## LaVO2S (P4/mmm), at 8 GPa
PBEsol results
remark: doubtful
net spin moment: 0.1 Bohr magnetons per atom

## Ni (Fm-3m)
r2SCAN results
net spin moment: 0.7 Bohr magnetons per atom
experimental value: saturation moment per atom 0.616 μB (extrapolated to 0 K)

## CoAgCu2 (Pmm2), +1.6% uniaxial strain along [001]
AM05 results
net spin moment: 0.4 Bohr magnetons per atom

## TiCr$_2$Ge$_6$ (C222), (001) biaxial strain, ε$_∥$ = -4.5%, ε$_⊥$ = 0
PBEsol results
net spin moment: 0.2 Bohr magnetons per atom

## K2CoF5 (C2/m)
PBE+U results
net spin moment: 0.0 Bohr magnetons per atom

## Ca2FeMoBi4 (P-4m2), at 3 GPa
PBEsol results
net spin moment: 0.3 Bohr magnetons per atom

## beta-CrPO$_4$
PBE+U results
net spin moment: 0.0 Bohr magnetons per atom

## Ca$_4$Cr$_6$ReO$_{16}$ (C2)
PBE+U results
net spin moment: 0.0 Bohr magnetons per atom